Computed values

At the DFT (PBEsol) level, a neutral In-on-Zr antisite (site 2 of 2) in hexagonal Zr3In (P63/mmc, no. 194) (32-atom cell, Zr-rich growth conditions) shows an E_f of 1.26 eV.

According to DFT (PBEsol), a neutral Mo vacancy (site 3 of 3) in rhombohedral TiMo7 (R-3m, no. 166) (32-atom cell, Ti-rich growth conditions) (remark: doubtful) has an E_f of 3.81 eV.